DFT results

intermetallic Pt2Ag5Au5 [Pmmm], uniaxially strained by +2% along [010], zero transverse strain; EAM (force field); strain energy Es: 3.358 meV atom⁻¹; applied uniaxial stress (σ > 0 for tension): 3.161 GPa